DFT results

zircon-type HfSiO₄, complex of substitutional lanthanum on the hafnium site and substitutional lanthanum on the hafnium site, charge -1, spin 1/2, about C2h symmetry, nucleus: O with 1 Si at 1.61 Å and 2 La at 2.33 to 2.38 Å, with the most spin, mean of 2 alike by PBEsol on HSE06 geometries (remark: the sign means little, as η is near 1) -> ¹⁷O quadrupole coupling constant -2.65 MHz
monoclinic ZrO2 (P21/c), Ni on Zr's site, charge -2, spin 1, about C1 symmetry, nucleus: O with 2 Zr at 2.01 to 2.09 Å and 1 Ni at 2.11 Å, 2.11 Å from the atom with the most spin by r2SCAN on HSE06 geometries -> ¹⁷O quadrupole coupling constant -1.85 MHz, atomic spin population (Voronoi partitioning) 0.042 electrons
alpha-quartz SiO₂ (P3₂21, trigonal), complex of interstitial copper and substitutional carbon on the oxygen site, charge +2, spin 1/2, about C1 symmetry, nucleus: O with 2 Si at 1.60 to 1.61 Å, 2.67 Å from the atom with the most spin by r2SCAN on HSE06 geometries (remark: may be spin-contaminated) -> ¹⁷O quadrupole coupling constant -4.62 MHz, atomic spin population (Voronoi partitioning) 0.034 electrons
HfO2 (Pca21), Ti on Hf's site next to a vacancy of O, charge -2, spin 1, on the O site with 4 Hf at a mean 2.18 Å, about C1 symmetry, nucleus: O with 3 Hf at 2.03 to 2.13 Å, 3.18 Å from the atom with the most spin by r2SCAN on HSE06 geometries (remark: the electron may be partly the host's own) -> ¹⁷O quadrupole coupling constant 1.45 MHz, atomic spin population (Voronoi partitioning) 0.024 electrons
ordered Hf₀.₅Zr₀.₅O₂ (Pc, monoclinic), substitutional cobalt on the hafnium site, polar orthorhombic phase, Hf and Zr in alternate (001) planes, charge 0, spin 5/2, about C1 symmetry, nucleus: O with 1 Co at 2.05 Å, 2 Zr at 2.13 to 2.25 Å and 1 Hf at 2.26 Å, 2.05 Å from the atom with the most spin by r2SCAN on HSE06 geometries (remark: a lower, rearranged state exists) -> ¹⁷O quadrupole coupling constant -2.22 MHz, atomic spin population (Voronoi partitioning) 0.169 electrons
monoclinic Ga₂O₃, substitutional beryllium on the gallium site, charge +1, spin 1, on the Ga site with 4 O at a mean 1.84 Å, about C1 symmetry, nucleus: O with 1 Be at 1.73 Å and 2 Ga at 1.93 to 2.13 Å, 2.67 Å from the atom with the most spin by r2SCAN on HSE06 geometries (remark: a lower, rearranged state exists) -> ¹⁷O quadrupole coupling constant -8.10 MHz, atomic spin population (Voronoi partitioning) 0.659 electrons
alpha-Al2O3 (R-3c), Y on Al's site next to interstitial O, charge +1, spin 1/2, about C1 symmetry, nucleus: O with 4 Al at 1.86 to 2.03 Å, 2.33 Å from the atom with the most spin by r2SCAN on HSE06 geometries -> ¹⁷O quadrupole coupling constant 1.38 MHz, atomic spin population (Voronoi partitioning) 0.120 electrons
B4 ZnO, complex of substitutional lithium on the zinc site and substitutional copper on the zinc site, charge -1, spin 1/2, about Cs symmetry, nucleus: O with 3 Zn at 1.95 to 1.96 Å and 1 Cu at 2.00 Å, 2.0 Å from the atom with the most spin by HSE (remark: the sign means little, as η is near 1) -> ¹⁷O quadrupole coupling constant -0.83 MHz, nuclear quadrupole coupling asymmetry η 0.92